First-principles data

According to MACE-MPA-0 (machine-learned potential), MgSc (C2/m, No. 12) has a mixing energy relative to Sc and Mg in the P63/mmc structure of 0.579 meV/atom.